Calculated properties

Within DFT (r2SCAN), the Sr-Mg-Ir-Ga compound Sr2MgIr3Ga4 (P-4m2, No. 115) is found to have an avg. Bader charge (Sr) of 1.39 e, an avg. Bader charge (Mg) of 1.52 e, an avg. Bader charge (Ir) of -1.52 e and an avg. Bader charge (Ga) of 0.07 e.
Li3SbSe3 (R3c, No. 161) was studied in DFT (r2SCAN), where its electron effective mass equals 0.59 m₀.
Within r2SCAN+SOC, AsCuO5Zn (Pnnm, No. 58) is found to have a spin-splitting energy ΔE (VB) of 0.00 meV, a valence-band spin-splitting constant of 0.00 eV Å, a spin splitting ΔCB of 0.00 meV and a CB spin-splitting coefficient α of 0.00 eV Å.
Within r2SCAN shifted to the HSE06 gap, sodium cerium copper sulfide (Na2CeCu2S4) (C2/m, No. 12) is found to have a zero-frequency electronic refractive index of 2.61, a high-frequency dielectric constant of 6.80, a RI at 589 nm of 3.08, a birefringence Δn at long wavelengths of 0.505, a double refraction for 589 nm light of 0.894 and a photon energy hν at the 1 per micron onset of direct absorption of 1.46 eV.